Calculated properties

| compound | case | method | remark | defect-induced initial-state Si 2p core-level shift for one atom 1.5 Å from the defect center [eV] | defect-induced initial-state O 1s core-level shift for one atom 2.4 Å from the defect center [eV] | defect-induced initial-state O 1s core-level shift for one atom 2.5 Å from the defect center [eV] | defect-induced initial-state O 1s core-level shift for one atom 2.6 Å from the defect center [eV] | defect-induced initial-state O 1s core-level shift for one atom 2.7 Å from the defect center [eV] | defect-induced initial-state O 1s core-level shift for one atom 2.9 Å from the defect center [eV] |
|---|---|---|---|---|---|---|---|---|---|
| SiO₂-capped Si₀.₅Ge₀.₅(001) pseudomorphically strained to silicon | interstitial H (charge +1; 0.4 Å into the amorphous SiO2 from the interface; nearest its centre are H at 0.0 Å, Si at 1.5 Å and O at 2.4 Å) in a stack | PBEsol on HSE06 geometries | atoms' shifts narrowly missed their lab check; one small model of the interface; the alloy is an ordered stand-in; includes a wider rearrangement of the stack | 0.60 | 0.67 | 0.56 | 2.39 | 0.41 | 0.35 |